Simulation summary

α-cristobalite SiO2(101) with 4.9 single silanols per nm², band of the skeletal bend at C bonded to three C and Hf (3 modes per cell) at the reacting site after the step O-H* + Hf(MeCp)2Me(OMe) → O-Hf(MeCp)2(OMe)* + CH4, 1.6 nm² cell / rev-vdW-DF2 (remark: not checked against measurements; the product may have lower forms) / absolute IR intensity A per cell (E-field perpendicular to the surface) 0.7 km/mol
(2×1)-reconstructed Si(100) surface with each dimer atom capped by a single H, band of the antisymmetric deformation of CH3 bonded to C (mixed with the antisymmetric deformation of CH3 bonded to O; 4 modes per cell) at the reacting site after the step Si-H* + Hf(MeCp)2Me(OMe) → Si-Hf(MeCp)2(OMe)* + CH4, in-plane cell area of 1.2 nm² / DFT (PBEsol) (remark: not checked against measurements; the product may have lower forms) / absolute IR intensity A per cell (E-field perpendicular to the surface) 9.5 km/mol
(0001)-oriented β-Si3N4 with 6.0 NH2 and 6.0 NH surface species per nm², band of the antisymmetric N-H stretch of NH2 bonded to Si (one mode per cell) at the reacting site after the step N-HfCl(NH2)2* + NH3 → N-Hf(NH2)3* + HCl (earlier: HfCl4 binds at N-H and loses Cl as HCl, then NH3 replaces the grafted group's Cl with NH2, releasing HCl (twice)), in-plane cell area of 1.5 nm² / DFT (PBEsol) (remark: not checked against measurements; the product may have lower forms) / absolute IR intensity A per cell (E-field perpendicular to the surface) 1.2 km/mol
HfO2 (amorphous, F coverage 6.7 nm⁻²), band of the symmetric Hf-F stretch of F bonded to two Hf (one mode per cell), in-plane cell area of 1.2 nm² / r2SCAN+rVV10 (remark: not checked against measurements; one small patch, and a learned potential made the glass) / absolute IR intensity A per cell (E-field perpendicular to the surface) 5.8 km/mol